1. delafossite cuprous ferrite in R-3m, #166: r2SCAN+U r2SCAN+U BTE phonon MFP at 50% thermal conductivity accumulation at room temperature 80.0 nm, four-phonon contribution to the total scattering rate of heat-carrying phonons at room temperature (BTE, r2SCAN+U) 20.0 %
2. LaMoO3 in Pnma, #62: r2SCAN+U r2SCAN+U BTE phonon MFP at 50% thermal conductivity accumulation at room temperature 41.3 nm, four-phonon contribution to the total scattering rate of heat-carrying phonons at room temperature (BTE, r2SCAN+U) 8.4 %
3. NaCrSi2O6 in C2/c: r2SCAN+U r2SCAN+U BTE phonon MFP at 50% thermal conductivity accumulation at room temperature 39.8 nm, four-phonon contribution to the total scattering rate of heat-carrying phonons at room temperature (BTE, r2SCAN+U) 12.6 %
4. nickel antimonate (NiSb2O6) in P42/mnm, #136: r2SCAN+U r2SCAN+U BTE phonon MFP at 50% thermal conductivity accumulation at room temperature 96.0 nm, four-phonon contribution to the total scattering rate of heat-carrying phonons at room temperature (BTE, r2SCAN+U) 3.0 %
5. Mg30NbVO32 in P4/mmm, #123: r2SCAN+U r2SCAN+U BTE phonon MFP at 50% thermal conductivity accumulation at room temperature 137.8 nm, four-phonon contribution to the total scattering rate of heat-carrying phonons at room temperature (BTE, r2SCAN+U) 3.3 %
6. GdMoO4F in P21/c, #14: r2SCAN+U r2SCAN+U BTE phonon MFP at 50% thermal conductivity accumulation at room temperature 23.5 nm, four-phonon contribution to the total scattering rate of heat-carrying phonons at room temperature (BTE, r2SCAN+U) 20.5 %
7. schafarzikite-type MnSb2O4: r2SCAN+U r2SCAN+U BTE phonon MFP at 50% thermal conductivity accumulation at room temperature 18.2 nm, four-phonon contribution to the total scattering rate of heat-carrying phonons at room temperature (BTE, r2SCAN+U) 20.0 %, relative increase in r²SCAN+U κph at room temperature with isotope scattering switched off 0.72 %
8. MgMo2O4 in Fd-3m, #227: r2SCAN+U r2SCAN+U BTE phonon MFP at 50% thermal conductivity accumulation at room temperature 162.1 nm, four-phonon contribution to the total scattering rate of heat-carrying phonons at room temperature (BTE, r2SCAN+U) 21.1 %
9. Li2CuW2O8 in P-1, #2: r2SCAN+U r2SCAN+U BTE phonon MFP at 50% thermal conductivity accumulation at room temperature 29.5 nm, four-phonon contribution to the total scattering rate of heat-carrying phonons at room temperature (BTE, r2SCAN+U) 11.0 %, proportion of r2SCAN+U κ_lat remaining with grain-boundary scattering in 50 nm grains at room temperature 62.2 %
10. Ca2MnSbO6 in P21/m, #11: r2SCAN+U r2SCAN+U BTE phonon MFP at 50% thermal conductivity accumulation at room temperature 30.2 nm, four-phonon contribution to the total scattering rate of heat-carrying phonons at room temperature (BTE, r2SCAN+U) 14.3 %, proportion of r2SCAN+U κ_lat remaining with grain-boundary scattering in 50 nm grains at room temperature 64.1 %
11. BaMg2V2O8 in I41/acd, #142: r2SCAN+U r2SCAN+U BTE phonon MFP at 50% thermal conductivity accumulation at room temperature 18.8 nm, four-phonon contribution to the total scattering rate of heat-carrying phonons at room temperature (BTE, r2SCAN+U) 4.9 %
12. Ba4Mn3O10 in Cmce, #64: r2SCAN+U r2SCAN+U BTE phonon MFP at 50% thermal conductivity accumulation at room temperature 21.8 nm, four-phonon contribution to the total scattering rate of heat-carrying phonons at room temperature (BTE, r2SCAN+U) 9.5 %